polar orthorhombic (Pca21) Hf0.5Zr0.5O2 with La on 6.25% of the cation sites and compensating vacancies on 1.56% of the O sites ((001) film at 0% biaxial strain, one quasi-random Hf15Zr15La2O63 cell) was studied in PBEsol (remark: not checked against measurements), where its ⟨ε^S⟩, static relative permittivity equals 25.2, its ε_⊥ (static, normal to the film plane, fixed strain) equals 26.5, its mean optical dielectric constant equals 5.29, its low-frequency dielectric constant along [100], the long axis, at constant strain equals 22.2, its static relative permittivity ε_r along the b axis at constant strain equals 26.8 and its κ along the polar axis c (static, fixed strain) equals 26.5. Within r2SCAN, P42/nmc-phase ZrO2 with 6.25% Y cation substitution, charge-compensated by vacancies on 1.56% of O sites, plus uncompensated vacancies on another 1.56% of O sites (stress-free, Zr30Y2O62 SQS supercell, one configuration) (remark: the same calculation in r2SCAN+rVV10 missed its lab check) is found to have a ⟨ε^S⟩, static relative permittivity of 43.0, a smallest eigenvalue of the static ε_r tensor at zero strain change of 21.6, an intermediate principal static κ at fixed strain of 51.7 and a highest principal component of the static clamped-strain permittivity of 55.6. monoclinic (P21/c) HfO2 with Al on 12.5% of the cation sites, Ti on 6.25% of the cation sites and compensating vacancies on 3.12% of the O sites (stress-free, one quasi-random Hf26Al4Ti2O62 cell) was studied in HSE06, where its ⟨ε^S⟩, static relative permittivity equals 17.6, its smallest eigenvalue of the static ε_r tensor at zero strain change equals 15.3, its intermediate principal static κ at fixed strain equals 18.0 and its highest principal component of the static clamped-strain permittivity equals 19.4. Within HSE06, P21/c Hf0.5Zr0.5O2 with 3.12% of the cations replaced by Co, charge-balanced by O vacancies at 1.56% site concentration (stress-free, Zr16Hf15CoO63 SQS supercell, one configuration) is found to have a ⟨ε^S⟩, static relative permittivity of 17.9, a smallest eigenvalue of the static ε_r tensor at zero strain change of 15.3, an intermediate principal static κ at fixed strain of 18.6 and a highest principal component of the static clamped-strain permittivity of 19.8. Cr-doped polar orthorhombic Hf0.5Zr0.5O2 (Pca2₁) with Cr on 18.8% of cation sites and charge-compensating vacancies on 4.69% of O sites (stress-free, Hf13Zr13Cr6O61 SQS supercell, one configuration) was studied in r2SCAN+rVV10 (remark: the cell is held, and may deform if free), where its ⟨ε^S⟩, static relative permittivity equals 23.2, its low-frequency dielectric constant along [100], the long axis, at constant strain equals 20.9, its static relative permittivity ε_r along the b axis at constant strain equals 23.2 and its κ along the polar axis c (static, fixed strain) equals 25.4. Within r2SCAN, Fe-doped tetragonal (P42/nmc) Hf0.5Zr0.5O2 with Fe on 18.8% of cation sites and compensating vacancies on 4.69% of O sites (stress-free, Hf13Zr13Fe6O61 SQS supercell, one configuration) (remark: the same calculation in r2SCAN+rVV10 missed its lab check; the tetragonal cell is distorted, and is tetragonal only on average) is found to have a ⟨ε^S⟩, static relative permittivity of 29.6, a smallest eigenvalue of the static ε_r tensor at zero strain change of 22.4, an intermediate principal static κ at fixed strain of 28.8 and a highest principal component of the static clamped-strain permittivity of 37.7. monoclinic ZrO2, space group P21/c, with La on 3.12% and Ta on 3.12% of cation sites (stress-free, Zr30LaTaO64 SQS supercell, one configuration) was studied in HSE06, where its ⟨ε^S⟩, static relative permittivity equals 20.0, its smallest eigenvalue of the static ε_r tensor at zero strain change equals 16.7, its intermediate principal static κ at fixed strain equals 20.7 and its highest principal component of the static clamped-strain permittivity equals 22.7. tetragonal (P42/nmc) HfO2 with Ni on 6.25% of the cation sites and compensating vacancies on 3.12% of the O sites (stress-free, one quasi-random Hf30Ni2O62 cell) was studied in HSE06 (remark: the same calculation in r2SCAN+rVV10 missed its lab check; the tetragonal cell is distorted, and is tetragonal only on average; functionals disagree widely), where its ⟨ε^S⟩, static relative permittivity equals 45.8, its smallest eigenvalue of the static ε_r tensor at zero strain change equals 18.5, its intermediate principal static κ at fixed strain equals 29.5 and its highest principal component of the static clamped-strain permittivity equals 89.2.